Simulation summary

bare, unpassivated (-111) surface of the monoclinic polymorph of HfO2, surface Hf atom (bonded to 6 O, and to N of the adsorbate; 1.1 Å below the adsorbate-free surface's top heavy atom; one of 2 alike) beside the adsorbed product of the step Hf(NMe2)3* → Hf(NMe2)2* + NMe2* (earlier: Hf(NMe2)4 dissociates at its bond to NMe2), coverage 0.76 per nm²
functional: r²SCAN on r²SCAN+rVV10 geometries
remark: the product may have lower forms
net Bader charge of the hafnium atom in the ground state: 2.62 e
final-state partial charge on Hf from Bader analysis, including the charge of the core hole: 2.74 e
difference between the highest and lowest initial-state Hf 4f7/2 shifts of like atoms: 0.12 eV